RbIn₄ (#139) by r²SCAN → resistivity ρ at 300 K 22.9 μΩ-cm
LaTcPO (#129) by r²SCAN → theoretical density 6.61 g/cc, signed distance to the hull of all other phases (positive above) -46 meV/atom, energy of cohesion 6.22 eV atom⁻¹, DOS at EF 0.48 per eV per atom
Cs₂ZnGeS₄ (#5) by r²SCAN → high-frequency dielectric constant ε∞ (r2SCAN) 3.69
Li5Tl2 (R-3m) by PBEsol → phonon-limited (1/ρ)(dρ/dT) at T = 300 K 0.36 % per K
Sr₃CaHfO₆ (#167) by r²SCAN → high-frequency dielectric constant ε∞ 3.66, wavenumber of the lowest optical phonon at the Γ point 93 cm-1, highest phonon frequency at Γ with the non-analytical term correction 653 cm-1
HfNF (P21/c) by an optimally tuned hybrid with spin-orbit coupling → computed bandgap 3.99 eV
delafossite LuAgO₂ (#166) by HSE06 → volume 15.8 A^3/atom
PbPtI₆ (#148) by optB86b-vdW → volume 36.9 A^3/atom
BiIBr₂ (#12) by r2SCAN+D3 → highest hole effective mass in any crystal direction 2.65 mₑ, hole density-of-states effective mass 4.31 mₑ, VB1–VB2 splitting at the VBM 0.22 eV, minimum energy spacing between the highest and second-highest valence bands near the band edge 0.04 eV, limited electron DOS mass 0.99 mₑ
K₂LiGaBi₂ (#72) by r2SCAN+rVV10 → computed bandgap 0.35 eV
Li2SnF6 (P-31m) by HSE06 → ε(0) 7.3
MnIrAl₂ (#123) by r²SCAN → volume 13.6 A^3/atom
SnF₂ (tin(II) fluoride) (#225) by r²SCAN → theoretical density 5.27 g/cc, signed distance to the hull of all other phases (positive above) 143 meV/atom, energy of cohesion 3.93 eV atom⁻¹ [observed: SnF2 (C2/c): cohesive energy 3.81 eV per atom (heats of formation); SnF2 (monoclinic, C2/c): density 4.85 g/cm³]
TiSnO₄ (#13), temperature: 300 by Boltzmann equation in r2SCAN → directionally averaged lattice contribution to the thermal conductivity at 300 K (DFT, r2SCAN) 11.9 W m⁻¹ K⁻¹
NaCu4P2 (R-3m) by r2SCAN+rVV10 → formation enthalpy -0.23 eV atom⁻¹
RbIF₂ (#12) by HSE06 → computed bandgap 4.13 eV
Ca₂SnGeTe₄ (#8) by r²SCAN → theoretical density 5.04 g/cc, signed distance to the hull of all other phases (positive above) 27 meV/atom, energy of cohesion 3.57 eV atom⁻¹
Li2SrNb2O7 (I4/mmm) by r²SCAN → conduction-band effective mass 0.46 mₑ
Na₂SrP₆ (#191) by r²SCAN → computed minimum direct energy gap 0.96 eV
Ra₂PbF₆ (#44) by HSE06 → ε(0) 15.6
Ba₂AuH₂ (#139) by r²SCAN → theoretical density 6.29 g/cc, signed distance to the hull of all other phases (positive above) 61 meV/atom, energy of cohesion 3.07 eV atom⁻¹, DOS at EF 0.48 per eV per atom
3R-gallium(II) selenide by r2SCAN+rVV10 → computed Kane energy at the minimum direct band gap 2.92 eV
BiSBr (bismuth sulfide bromide) (#129) by r2SCAN+rVV10 → highest hole effective mass in any crystal direction 7.03 mₑ, VB1–VB2 splitting at the VBM 0.19 eV, closest approach in energy of the next band to the lowest conduction band in the vicinity of the CBM 0.05 eV, minimum energy spacing between the highest and second-highest valence bands near the band edge 0.00 eV, max(⟨me*⟩, ⟨mh*⟩) 0.25 mₑ
MgHgIn (#107) by r2SCAN, for the best-conducting or the mean polarisation → lowest plasmon resonance energy (max-conductivity or avg. polarization) 10.31 eV
Ba₂YAsO₆ (#225) by PBEsol → theoretical density 6.54 g/cc
K₂HfAs₆O₁₂ (#14), temperature: 300 by Boltzmann equation in r2SCAN → directionally averaged lattice contribution to the thermal conductivity at 300 K (DFT, r2SCAN) 0.41 W m⁻¹ K⁻¹, 300 K lattice thermal conductivity (LTC) in the lowest-κ direction from r2SCAN Boltzmann transport calculations 0.34 W m⁻¹ K⁻¹, κL,max/κL,min at 300 K (r2SCAN, BTE) 1.58, mean phonon Γ/ω at 300 K (r2SCAN BTE) 5.7 %, proportion of κL due to wave-like phonon tunnelling at 300 K (Boltzmann equation, r2SCAN) 44 %
Na₂LiBN₂ (#139) by HSE06 → volume 13.4 A^3/atom
Rb₂Ca₂Si₃O₉ (#7) by r²SCAN → theoretical density 3.08 g/cc, signed distance to the hull of all other phases (positive above) -11 meV/atom, energy of cohesion 5.83 eV atom⁻¹
GaP (gallium(III) phosphide) by DD-r2SCANH with spin-orbit coupling → computed bandgap 2.33 eV [observed: band gap 2.25 eV (p-type)]
Mg2Ga2H (Amm2) by r²SCAN → volume 16.3 A^3/atom
LiBa₂NpO₆ (#87) by r²SCAN → volume 14.7 A^3/atom
CuNbBr₃Cl₃ (#146) by r2SCAN+D4 → theoretical density 3.92 g/cc